Simulation summary

KVH2Cl2 (space group P4/mmm, No. 123) by r²SCAN -> net spin moment 0.33 μ_B/atom
KMoPO5Cl (space group P4/nmm), (100) surface, 9.7 Å film by LDA -> net spin moment 0.11 μ_B/atom
RuCoNiAl, film, in (100) orientation,, ~7 Å thick by HSE12s -> net spin moment 1.08 μ_B/atom
FeRu3CoNi2 (space group Amm2, No. 38) by r²SCAN (remark: doubtful) -> net spin moment 0.48 μ_B/atom